According to r²SCAN on HSE06 geometries, the F interstitial complexed with a Ge substitutional on Ga in hexagonal GaN (charge +1, spin 1/2, about C1 symmetry, nucleus: N with 4 Ga at 1.94 to 1.97 Å, 2.74 Å from the atom with the most spin) (remark: this charge is never the stable one; in a test radical the isotropic part was over 25% off the all-electron value) has an isotropic part of the nitrogen-14 hyperfine tensor of 15.9 MHz and an axial part b of the ¹⁴N hyperfine interaction (A∥ = a_iso + 2b) of 4.60 MHz. At the DFT-r2SCAN level, an In atom (bonded to 5 O; 3.91 Å from the defect) at an O vacancy holding one H (charge +1; as H on metal; the missing O was bonded to 3 Ga; nearest metals Ga at 1.8 Å, Ga at 2.0 Å, Ga at 2.5 Å, Ga at 3.4 Å and In at 3.6 Å) in amorphous InGaZnO_x (In/Ga/Zn molar ratio 1/4/1) (remark: not checked against measurements; a learned potential made the glass; without the cell's charged background, about 0.2 eV higher per unit of positive charge; with the core hole its sign may differ) shows an initial-state ΔBE(In 1s) vs. the In mean in the defect-free film of -0.36 eV and a defect-induced initial-state shift in the In 1s binding energy of the same atom of 0.08 eV. At the rev-vdW-DF2//r²SCAN+rVV10 level, the reaction GeH4(g) → GeH3* + H* (dissociative adsorption; GeH3 goes to the N atom and H to the Al atom) at two bonded surface atoms (bare Al and bare N) on clean (11-20)-oriented AlN surface (1.07 nm² cell) (remark: r2SCAN+rVV10 missed its lab check on barriers) shows an activation energy Ea measured from the adsorbed state of 0.62 eV, an E(TS) − E(separated reactants) of 0.07 eV and an energy barrier in the reverse direction of 1.15 eV. According to optB86b-vdW on r²SCAN geometries, a Co substitutional on Ti in TiSi2 in Cmcm (rich limits set by the pure elements or spontaneous vacancies, ignoring other compounds) (remark: not checked against measurements) has a solution energy of Co under Ti-rich conditions, relative to bulk Co of 2.33 eV and a solution energy of Co under Si-rich conditions, relative to bulk Co of 0.63 eV. According to one-shot HSE06 on r²SCAN+rVV10 orbitals and geometries, a polar o-phase (Pca21) Hf0.5Zr0.5O2 (101) film with 8 layers of metal ions and vacuum on both sides (polar axis c, Hf and Zr in alternate planes, with 2 × (F⁻ added on the positive face and O replaced by F on the negative face) per 37 Å² cell) (remark: not checked against measurements; includes the effect of the field from its faces' net charge; the bare film is only metastable; it may have no barrier to the lower form; only metastable) has a formation energy per surface charge pair from the bare film and HF, with H2O as byproduct (negative values are favorable) of -2.470 eV. According to optB88-vdW//rev-vdW-DF2, the reaction N2H4* → 2 NH2* on Ir(211) precovered with 1.6 (MeCp) per nm² (1.82 nm² cell) (remark: the same calculation in rev-vdW-DF2 missed its lab check on clean surfaces' barriers; the clean surface's cell may differ in width) has a transition-state destabilization relative to the clean surface, both energies referenced to the gas (positive = less stable) of 0.42 eV. At the rev-vdW-DF2 level, CH2CH2OH adsorbed on Ru(0001) precovered with 1.3 dmbd per nm² (1.59 nm² cell, dmbd: 2,3-dimethylbutadiene) (remark: this method missed its lab check on clean surfaces) shows a ΔEf (vs. CH4(g), H2O(g), H2(g)) of 1.41 eV. At the DFT-PBEsol level, an α-In2Se3-structured GaInS2Se monolayer ordered S-Ga-Se-In-S from its bottom face (the polar form is the one with its fourfold metal below, in the reversed form with its fourfold metal above, on the polar form's lattice) (remark: not checked against measurements) shows an absolute VBM position (referenced to the vacuum above) of -5.338 eV and a conduction band minimum relative to the top vacuum level of -4.336 eV. According to DFT-HSE06, Li on Ge's site in Ge4Se3S in P-1 (an ordered alloy, on the 2i site with 1 S + 2 Se neighbours at a mean 2.53 Å) (remark: not checked against measurements) has a q_max (stable charge states) of 0.00 e and a lowest stable charge state of -1 e. At the HSE06 on r²SCAN geometries level, an O atom (bonded to 4 Zn; 2.64 Å from the defect) at an O vacancy (charge +2; the missing O was bonded to 4 Zn; nearest metals Zn at 1.9 Å, Zn at 2.2 Å, Zn at 2.4 Å, Zn at 2.7 Å and Zn at 2.9 Å) in amorphous In-Ga-Zn oxide (In:Ga:Zn = 1:1:2) (remark: such values missed their lab check; a learned potential made the glass) shows a ¹⁷O quadrupolar coupling constant C_Q of -1.73 MHz. According to r²SCAN on rescaled PBEsol geometries, a free-standing (110) slab, 0.49 nm thick, of Ni in Fm-3m (4 atomic layers, 300 K, current along [1-10]) (remark: not checked against measurements) has a conductance per unit width in the ballistic limit of 9.85 G₀/nm, a ballistic conductance per unit cross-sectional area of 1.55 ×10¹⁵ S/m², an area-normalized ballistic conductance relative to bulk of 0.915, a relative conductivity σ/σ_bulk (constant-τ approximation, same τ for both) of 0.992 and a majority-spin ballistic conductance fraction G_maj/(G_maj + G_min) of 41 %. According to r²SCAN+rVV10, Pt(MeCp)Me3 adsorbed on fluorinated anatase TiO2(101), with 5.2 terminal F and 5.2 bridging F per nm² (coverage 0.86 per nm², intact) (remark: the gap nearly closes, so it's sensitive to the cell and method) has a d_min(H_ads···F_surf), nonbonded of 2.27 Å, a largest change in Pt-C bond length on adsorption of 0.045 Å and a largest change in C-C bond length on adsorption of 0.019 Å.